ωB97M-V//r2SCAN+rVV10 predicts that iPrOH adsorbed on bare GaAs(110) (coverage 0.74 per nm², intact) (remark: the same calculation in r2SCAN+rVV10 missed its lab check) has an adsorption energy (negative if bound) of -1.18 eV.
rev-vdW-DF2 gives SiH3N(CH3)2 on the CO-modified Mo3Si(110) slab (silicon termination, initial CO surface density 3.0 per nm²) (A = 1.35 nm²) (remark: this method missed its lab check on clean surfaces) an adsorption energy E_ads (negative = bound) of -2.30 eV and a shift in adsorption energy vs. the clean surface (positive if weaker) of -0.03 eV.
rev-vdW-DF2 gives AlI3 adsorbed on Al/Co-terminated CoAl(110) precovered with 3.3 CH2CHCH2 per nm² (0.91 nm² cell) (remark: this method missed its lab check on clean surfaces) an adsorption energy E_ads (negative = bound) of -2.03 eV.
rev-vdW-DF2//r2SCAN+rVV10 predicts that hydroxylated β-Ga2O3(010) (5.8 terminal + 5.8 bridging OH per nm²) with adsorbed F2 (0.73 intact molecules per nm²) (remark: not checked against measurements; partly dissociated, with a bond stretched by over 18%; at best metastable, as a reacted form is lower in r2SCAN+rVV10) has an adsorption energy (negative if bound) of -0.68 eV.
r2SCAN+rVV10//rev-vdW-DF2 gives CH3CH2I on Mo(110) with 8.9 preadsorbed Cl atoms per nm² (A = 1.12 nm²) (remark: the same calculation in rev-vdW-DF2 missed its lab check on clean surfaces) an adsorption energy E_ads (negative = bound) of -0.37 eV.
optB88-vdW//rev-vdW-DF2 predicts that atomically adsorbed iodine on CO-covered CoSi2(111) (Si-terminated, initial CO coverage 3.6/nm²) (A = 1.12 nm²) (remark: the same calculation in rev-vdW-DF2 missed its lab check on clean surfaces) has an adsorption energy E_ads (negative = bound) of -2.24 eV and a shift in adsorption energy vs. the clean surface (positive if weaker) of 0.22 eV.
optB88-vdW//rev-vdW-DF2 predicts that Ni(tmeda)Cl2 adsorbed on Al/Ni-terminated NiAl(110) precovered with 11.0 H per nm² (1.64 nm² cell, tmeda: tetramethylethylenediamine) (remark: the same calculation in rev-vdW-DF2 missed its lab check on clean surfaces) has an adsorption energy E_ads (negative = bound) of -2.07 eV and a shift in adsorption energy vs. the clean surface (positive if weaker) of -0.30 eV.
optB88-vdW//rev-vdW-DF2 predicts that SiH3Cl/IrSi(011) (b < a < c setting, Si-terminated) with 19.1 Ir/nm² preadsorbed (A = 1.57 nm²) (remark: the same calculation in rev-vdW-DF2 missed its lab check on clean surfaces; it may split as it lands) has an adsorption energy E_ads (negative = bound) of -0.66 eV.
r2SCAN+rVV10 predicts that Ti(OiPr)4 adsorbed on bare wurtzite ZnO(10-10) (0.54 intact molecules per nm²) (remark: not checked against measurements) has an adsorption energy (negative if bound) of -3.71 eV.
rev-vdW-DF2 predicts that atomic F adsorbed on Al/Rh-terminated RhAl(110) precovered with 9.9 F per nm² (1.01 nm² cell) (remark: this method missed its lab check on clean surfaces; the surface itself rearranges; the layer rearranges into a lower form than its reference; the layer has a lower arrangement that the search missed; the search may have missed a lower arrangement of the layer; may include a further rebuilding of the surface) has an adsorption energy E_ads (negative = bound) of -4.96 eV and a shift in adsorption energy vs. the clean surface (positive if weaker) of -0.24 eV.
optB88-vdW//rev-vdW-DF2 predicts that Si3H8* on Si-terminated tetragonal MoSi2(112) with Br* preadsorbed at 6.5 nm⁻² (A = 1.24 nm²) (remark: the same calculation in rev-vdW-DF2 missed its lab check on clean surfaces; the surface itself rearranges; the layer has a lower arrangement that the search missed) has an adsorption energy E_ads (negative = bound) of -0.60 eV and a shift in adsorption energy vs. the clean surface (positive if weaker) of 0.04 eV.
optB88-vdW//rev-vdW-DF2 gives SiCl4 adsorbed on the mixed cobalt/silicon-terminated (100) face of CoSi already covered with 3.4 PF3 species per square nanometer (A = 1.17 nm²) (remark: the same calculation in rev-vdW-DF2 missed its lab check on clean surfaces) an adsorption energy E_ads (negative = bound) of -0.86 eV and a shift in adsorption energy vs. the clean surface (positive if weaker) of -0.14 eV.